Computed values

[r²SCAN + one-dimensional multiphonon theory with HSE06 coupling] m-hafnium(IV) oxide, substitutional mercury on the hafnium site (Hg_Hf), total magnetic moment 0 μB for q = 0 and 1 μB for q = -1 (remark: a lower electronic state was found; one vibration describes it poorly; the host also self-traps holes; near or past the s-wave limit, so it only shows fast capture; such values missed their lab check badly, and real capture can be far faster): direct non-radiative multiphonon capture cross-section for holes at room temperature, defect initially in charge state -1 = 3.5e-14 cm²
[HSE06 + one-dimensional multiphonon theory] beta-trisilicon tetranitride, gold at an interstitial site (Au_i), total magnetic moment 1 μB for q = -2 and 0 μB for q = -3 (remark: one charge is never the lowest (negative U); the repulsion is overstated; depends on where the coupling is taken; such values missed their lab check badly, and real capture can be far faster): electron capture cross section by direct multiphonon emission at room temperature for the defect in charge state -2 = 6.5e-20 cm², electron capture cross section by direct multiphonon emission at 150 K for the defect in charge state -2 = 2.1e-21 cm², electron capture cross section by direct multiphonon emission at 450 K for the defect in charge state -2 = 3.1e-19 cm², C_n (300 K, direct multiphonon capture, defect charge q = -2 before capture) = 9e-13 cm³/s, E_a of the electron capture cross section around 300 K, defect initially in charge state -2 = 0.11 eV
[HISS + one-dimensional multiphonon theory with HSE06 coupling] indium gallium zinc oxide (InGaZnO4) in P2/m, no. 10, substitutional platinum on the gallium site (Pt_Ga), ordered cation arrangement, net magnetization 0 μB (q = +1), 1 μB (q = 0) (remark: a lower electronic state was found; other routes probably dominate; such values missed their lab check badly, and real capture can be far faster): electron capture cross section by direct multiphonon emission at room temperature for the defect in charge state +1 = 1.1e-16 cm²
[r²SCAN + one-dimensional multiphonon theory with HSE06 coupling] gallium mononitride (GaN), nitrogen vacancy paired with substitutional cadmium on the gallium site (V_N–Cd_Ga), total magnetic moment 0 μB for q = +2 and 1 μB for q = +1 (remark: one charge is never the lowest (negative U); other routes probably dominate; such values missed their lab check badly, and real capture can be far faster): electron capture cross section by direct multiphonon emission at room temperature for the defect in charge state +2 = 4.2e-19 cm², direct non-radiative multiphonon capture cross-section for holes at room temperature, defect initially in charge state +1 = 1.1e-21 cm²
[HSE06 + one-dimensional multiphonon theory] 4H-SiC in P63mc, Nb on Si's site, on the quasi-cubic site of Si, net spin 0 μB at charge +1 and 1 μB at charge 0 (remark: from an extrapolated curve; other routes probably dominate; depends on where the coupling is taken; such values missed their lab check badly, and real capture can be far faster): electron capture cross section by direct multiphonon emission at room temperature for the defect in charge state +1 = 1.5e-17 cm², electron capture cross section by direct multiphonon emission at 150 K for the defect in charge state +1 = 1.9e-17 cm², electron capture cross section by direct multiphonon emission at 450 K for the defect in charge state +1 = 1.9e-17 cm², C_n (300 K, direct multiphonon capture, defect charge q = +1 before capture) = 3e-10 cm³/s, E_a of the electron capture cross section around 300 K, defect initially in charge state +1 = 0.00 eV
[HSE06 + one-dimensional multiphonon theory] elemental silicon (Si), germanium at an interstitial site (Ge_i), total magnetic moment 0 μB for q = +2 and 1 μB for q = +1 (remark: one charge is never the lowest (negative U); other routes probably dominate; such values missed their lab check badly, and real capture can be far faster): direct non-radiative multiphonon capture cross-section for holes at room temperature, defect initially in charge state +1 = 8.6e-21 cm², direct non-radiative multiphonon capture cross-section for holes at 150 K, defect initially in charge state +1 = 8.5e-24 cm², direct non-radiative multiphonon capture cross-section for holes at 450 K, defect initially in charge state +1 = 1.7e-19 cm², hole trapping coefficient at room temperature via direct multiphonon emission, trap charge state +1 prior to capture = 1.3e-13 cm³/s, E_a of the hole-capture cross-section σ_p(T) around 300 K (initial charge state q = +1) = 0.22 eV